Calculated properties

1. Cu1 O2 Rb5 S1 (No. 123): r2SCAN+rVV10 energy of formation -1.2 eV per atom
2. Cu7 In1 (No. 225): r²SCAN energy of formation 0.0 eV per atom
3. Mg1 P2 Zn2 (No. 137): r2SCAN+rVV10 energy of formation -0.4 eV per atom
4. Al1 Se3 Si1 (No. 162): r²SCAN energy of formation -0.7 eV per atom
5. Cd7 Mg1 O8 (No. 156): r2SCANh energy of formation -1.4 eV per atom
6. Ge1 Se3 Tl2 (No. 2): r2SCAN+rVV10 energy of formation -0.4 eV per atom
7. C11b Zr₂Pd: r²SCAN energy of formation -0.5 eV per atom
8. B1 Ca3 N3 (No. 123): r2SCAN+rVV10 energy of formation -1.3 eV per atom
9. Hg3 Se1 Te2 (No. 44): r2SCAN+rVV10 energy of formation -0.2 eV per atom
10. Hf4 N5 Sc1 (No. 87): r²SCAN energy of formation -2.0 eV per atom
11. Ag2 Cd1 S4 Si1 (No. 121): r²SCAN energy of formation -0.6 eV per atom
12. Dy1 Ge1 Ir1 (No. 62): r²SCAN energy of formation -1.0 eV per atom